First-principles data

Calculations on Au_Ga in cubic gallium arsenide (neutral, 2 unpaired electrons) with r²SCAN + T-matrix and Boltzmann transport (remark: this method missed its lab check; leaves out scattering by the defect's spin or reorientation; rough, as its electronic state depends on the k-points; sensitive to a small gap between the defect's levels) yield a κ_lat(300 K) at a defect concentration of 1×10¹⁷ cm⁻³ of 42.2 W/(m·K), a phonon thermal conductivity at 300 K and a defect density of 1 × 10¹⁸ cm⁻³ of 39.7 W/(m·K), a lattice thermal conductivity at 300 K for a defect concentration of 1 × 10¹⁹ cm⁻³ of 31.3 W/(m·K), a lattice thermal conductivity at 300 K for a defect concentration of 1 × 10²⁰ cm⁻³ of 16.8 W/(m·K) and a phonon heat conductivity for 1 × 10²¹ defects per cubic centimeter at 300 K of 5.47 W/(m·K).
Calculations on I on C's site in 3C-SiC (F-43m) (charge +1, no free-carrier scattering) with PBEsol (partly with r²SCAN force constants) + T-matrix and Boltzmann transport (remark: the same calculation in r2SCAN missed its lab check on dopants that give free carriers; the defect's scattering is probably a little low; may not be converged in the phonon mesh; from a small supercell, whose images affect the defect strongly) yield a κ_lat(300 K) at a defect concentration of 1×10¹⁷ cm⁻³ of 479 W/(m·K), a phonon thermal conductivity at 300 K and a defect density of 1 × 10¹⁸ cm⁻³ of 455 W/(m·K), a lattice thermal conductivity at 300 K for a defect concentration of 1 × 10¹⁹ cm⁻³ of 356 W/(m·K) and a lattice thermal conductivity at 300 K for a defect concentration of 1 × 10²⁰ cm⁻³ of 163 W/(m·K).
With PBEsol (partly with r²SCAN force constants) + T-matrix and Boltzmann transport, we obtain for Na_Zn in ZnInGaO₄ (indium gallium zinc oxide) (R3m) (ordered model, charge -1, no free-carrier scattering, 1e20 defects/cm³) (remark: the same calculation in r2SCAN missed its lab check on dopants that give free carriers; the defect's scattering is probably a little low; the change in the bonds probably reaches beyond the atoms calculated; the real, disordered material conducts heat much less well) a κph(300 K) along c of 15.7 W/(m·K).
Calculations on Au on In's site in bixbyite In2O3 (Ia-3) (S6-symmetric In site, neutral, 1e20 defects/cm³) with PBEsol (partly with r²SCAN force constants) + T-matrix and Boltzmann transport (remark: the same calculation in r2SCAN missed its lab check) yield a lattice contribution to thermal conductivity at 300 K including boundary scattering with Lb = 20 nm of 3.33 W/(m·K), a lattice contribution to thermal conductivity at 300 K including boundary scattering with Lb = 100 nm of 5.40 W/(m·K) and a lattice contribution to thermal conductivity at 300 K including boundary scattering with Lb = 1000 nm of 8.94 W/(m·K).
With HSE06 (partly with r²SCAN force constants) + T-matrix and Boltzmann transport, we obtain for Mgᵢ in tetragonal germania (charge +2, no free-carrier scattering, 1e20 defects/cm³, averaged over directions) (remark: the same calculation in r2SCAN missed its lab check on dopants that give free carriers; the defect's scattering is probably a little low) a lattice contribution to thermal conductivity at 300 K including boundary scattering with Lb = 20 nm of 11.6 W/(m·K), a lattice contribution to thermal conductivity at 300 K including boundary scattering with Lb = 100 nm of 18.1 W/(m·K) and a lattice contribution to thermal conductivity at 300 K including boundary scattering with Lb = 1000 nm of 26.1 W/(m·K).
Calculations on Au_Hf in m-hafnia (charge -3, Au relaxed off the site, like an interstitial beside a vacancy, no free-carrier scattering, 1e20 defects/cm³, averaged over directions) with r²SCAN + T-matrix and Boltzmann transport (remark: this method missed its lab check on dopants that give free carriers; the defect's scattering is probably a little low; the host's anharmonic force constants fit less well than usual) yield a lattice thermal conductivity at 300 K with defect scattering from force-constant changes only of 8.17 W/(m·K).
With r²SCAN + T-matrix and Boltzmann transport, we obtain for Si_Zn in zinc-blende ZnSe (F-43m) (charge +2, no free-carrier scattering, 1e20 defects/cm³) (remark: this method missed its lab check on dopants that give free carriers) a lattice thermal conductivity κL at 300 K in the mass-only approximation for defect scattering of 17.0 W/(m·K).
Calculations on Feᵢ in rock-salt magnesium oxide (charge +3, 5 unpaired electrons, no free-carrier scattering) with PBEsol (partly with r²SCAN force constants) + T-matrix and Boltzmann transport (remark: the same calculation in r2SCAN missed its lab check on dopants that give free carriers; the defect's scattering is probably a little low; leaves out scattering by the defect's spin or reorientation) yield a κ_lat(300 K) at a defect concentration of 1×10¹⁷ cm⁻³ of 54.1 W/(m·K), a phonon thermal conductivity at 300 K and a defect density of 1 × 10¹⁸ cm⁻³ of 53.4 W/(m·K), a lattice thermal conductivity at 300 K for a defect concentration of 1 × 10¹⁹ cm⁻³ of 48.2 W/(m·K), a lattice thermal conductivity at 300 K for a defect concentration of 1 × 10²⁰ cm⁻³ of 29.3 W/(m·K) and a phonon heat conductivity for 1 × 10²¹ defects per cubic centimeter at 300 K of 11.1 W/(m·K).
Calculations on Mn on Ga's site in beta-Ga2O3 (C2/m) (octahedral Ga site, neutral, 4 unpaired electrons, 1e20 defects/cm³, axes b < c < a) with HSE06 (partly with r²SCAN force constants) + T-matrix and Boltzmann transport (remark: the same calculation in r2SCAN missed its lab check; leaves out scattering by the defect's spin or reorientation) yield an a-axis phonon thermal conductivity at 300 K of 11.8 W/(m·K), a lattice thermal conductivity along the b axis at 300 K of 18.9 W/(m·K) and a lattice thermal conductivity perpendicular to the ab plane at 300 K of 15.9 W/(m·K).
Calculations on Mgᵢ in zinc-blende indium arsenide (F-43m) (charge +2, no free-carrier scattering) with PBEsol (partly with r²SCAN force constants) + T-matrix and Boltzmann transport (remark: the same calculation in r2SCAN missed its lab check on dopants that give free carriers; the defect's scattering is probably a little low; the host's gap nearly or wholly closes in this functional) yield a κ_lat(300 K) at a defect concentration of 1×10¹⁷ cm⁻³ of 20.8 W/(m·K), a phonon thermal conductivity at 300 K and a defect density of 1 × 10¹⁸ cm⁻³ of 20.7 W/(m·K), a lattice thermal conductivity at 300 K for a defect concentration of 1 × 10¹⁹ cm⁻³ of 19.5 W/(m·K), a lattice thermal conductivity at 300 K for a defect concentration of 1 × 10²⁰ cm⁻³ of 14.5 W/(m·K) and a phonon heat conductivity for 1 × 10²¹ defects per cubic centimeter at 300 K of 7.88 W/(m·K).
With PBEsol (partly with r²SCAN force constants) + T-matrix and Boltzmann transport, we obtain for Mn_Ga in wurtzite gallium nitride (charge +2, 2 unpaired electrons, no free-carrier scattering, averaged over directions) (remark: the same calculation in r2SCAN missed its lab check on dopants that give free carriers; the defect's scattering is probably a little low; leaves out scattering by the defect's spin or reorientation; the change in the bonds probably reaches beyond the atoms calculated; from a small supercell, whose images affect the defect strongly) a κ_lat(300 K) at a defect concentration of 1×10¹⁷ cm⁻³ of 224 W/(m·K), a phonon thermal conductivity at 300 K and a defect density of 1 × 10¹⁸ cm⁻³ of 222 W/(m·K), a lattice thermal conductivity at 300 K for a defect concentration of 1 × 10¹⁹ cm⁻³ of 206 W/(m·K), a lattice thermal conductivity at 300 K for a defect concentration of 1 × 10²⁰ cm⁻³ of 147 W/(m·K) and a phonon heat conductivity for 1 × 10²¹ defects per cubic centimeter at 300 K of 75.3 W/(m·K).
Calculations on Ce on Zn's site in wurtzite ZnO (P63mc) (charge +2, no free-carrier scattering, 1e20 defects/cm³, averaged over directions) with HSE06 (partly with r²SCAN force constants) + T-matrix and Boltzmann transport (remark: the same calculation in r2SCAN missed its lab check on dopants that give free carriers) yield a lattice thermal conductivity κL at 300 K in the mass-only approximation for defect scattering of 40.7 W/(m·K).